CaYIr4 in F-43m, no. 216 was studied in DFT (LDA), where its μs (repulsion due to spin fluctuations) equals 0.23.
Within DFT (LDA), Ba2TlBi2 in Immm is found to have a μs (repulsion due to spin fluctuations) of 1.29.
Sc3O2S2 in R-3m, no. 166 was studied in DFT (LDA), where its μs (repulsion due to spin fluctuations) equals 0.16.